Computed values

| compound | system | method | remark | principal ⁶⁹Ga hyperfine value (smallest in size) [MHz] | principal ⁶⁹Ga hyperfine value (middle in size) [MHz] | principal ⁶⁹Ga hyperfine value (largest in size) [MHz] |
|---|---|---|---|---|---|---|
| beta-Ga<sub>2</sub>O<sub>3</sub> | complex formed by interstitial H and a Li atom occupying a Ga lattice site, charge +1, spin 1, on the Ga site with 4 O at a mean 1.84 Å, about Cs symmetry, nucleus: Ga with 4 O at 1.82 to 1.85 Å, 3.25 Å from the atom with the most spin | HSE | the isotropic part lacks core polarization | -20.0 | -21.2 | -21.4 |
| wurtzite GaN | complex formed by a Ga vacancy and a Sc atom occupying a Ga lattice site, charge 0, spin 3/2, about Cs symmetry, nucleus: Ga with 4 N at 1.92 to 1.94 Å, 3.9 Å from the atom with the most spin, mean of 2 alike | HSE | the isotropic part lacks core polarization | -32.0 | -32.2 | -33.0 |